First-principles data

Pt_2 on hydroxylated monoclinic HfO2(-111) (2.3 terminal, 2.3 bridging OH per nm²), lowest flat-lying form by r2SCAN+rVV10 -> shortest Pt-Pt distance within the cluster 2.42 Å, shortest distance to a surface O atom 2.15 Å, net Bader charge on the cluster -0.14 e, net Hirshfeld spin moment on the cluster 0.1 μB, adhesion energy against the free cluster frozen in this shape (positive if bound) 3.54 eV
a 2-atom Pt cluster on bare TiC(100), lowest heaped or upright form by r2SCAN+rVV10 -> shortest Pt-Pt distance within the cluster 2.35 Å, shortest distance to a surface C atom 1.93 Å, net Bader charge on the cluster -0.57 e, net Hirshfeld spin moment on the cluster 1.1 μB, adhesion energy against the free cluster frozen in this shape (positive if bound) 4.11 eV